DFT results

We ran DFT-HSE06 on (C5H6N5)2Cl2·H2O (P2/c) (wavelength: 589) and found that its refractive index at 589 nm on HSE06's bands is 1.78 and its birefringence at 589 nm on HSE06's bands is 0.287.
We ran DFT-HSE06 on Ga3K2 (I4/mmm) (wavelength: 589) and found that its refractive index at 589 nm on HSE06's bands is 4.87 and its birefringence at 589 nm on HSE06's bands is 0.894.